Calculated properties

According to HSE06, nitrogen vacancy near the Si3N4/Si(111) interface (site in the amorphous Si3N4 film, 3.2 Å off interface 1, CN = 3 (Si)) (remark: one site in one model; this method missed its lab check) has an optical (vertical) transition level ε_opt(+1→0) above the valence band edge of Si of 1.00 eV, an E_relax after vertical transition (+1 → 0) of 0.71 eV, an optical (vertical) transition level ε_opt(0→+1) above the valence band edge of Si of -0.28 eV, an E_relax after vertical transition (0 → +1) of 0.58 eV and a configuration coordinate displacement ΔQ for the +1/0 transition of 2.1 amu^½ Å. At the HSE06 level, H interstitial near the interfaces of ZrO2 on SiO2 on Si(001) (depth 1.4 Å into a-ZrO2 from the second SiO2–ZrO2 interface (interface 3), q = +1: 1 O neighbours, q = -1: 2 Zr neighbours) (remark: one site in one model; one charge is only metastable; the H stays a proton, with its electrons on the stack's own atoms; this method missed its lab check; includes rebonding) shows an optical (vertical) transition level ε_opt(0→+1) above the valence band edge of Si of 0.43 eV, an E_relax after vertical transition (0 → +1) of 0.93 eV and a configuration coordinate displacement ΔQ for the +1/0 transition of 3.7 amu^½ Å. At the HSE06 level, near-interface H interstitial in HfSiO4/Si(001) (0.2 Å into the amorphous HfSiO4 from interface 2, the lower (001) face of Si against HfSiO4, bonded to 2 Si at charge +1, bonded to 1 Si at charge -1) (remark: one site in one model; this method missed its lab check; includes rebonding) shows an optical (vertical) transition level ε_opt(0→-1) above the valence band edge of Si of 1.15 eV, an E_relax after vertical transition (0 → -1) of 0.44 eV, an optical (vertical) transition level ε_opt(-1→0) above the valence band edge of Si of 0.16 eV, an E_relax after vertical transition (-1 → 0) of 0.55 eV and a configuration coordinate displacement ΔQ for the 0/-1 transition of 3.3 amu^½ Å. According to HSE06, a Si vacancy near the interface of Si2N2O on Si(001) (0.9 Å into the Si from interface 1, at a site bonded to 2 N + 2 Si) (remark: one site in one model; a nearby site is lower; a lower state of another sort isn't counted; includes a wider rearrangement of the stack; the carrier is trapped on other atoms nearby; its rebonding leaves an atom further out short of a bond; this method missed its lab check; includes rebonding) has an optical (vertical) transition level ε_opt(+1→+2) above the valence band edge of Si of -0.23 eV, an E_relax after vertical transition (+1 → +2) of 0.39 eV and a configuration coordinate displacement ΔQ for the +2/+1 transition of 5.8 amu^½ Å.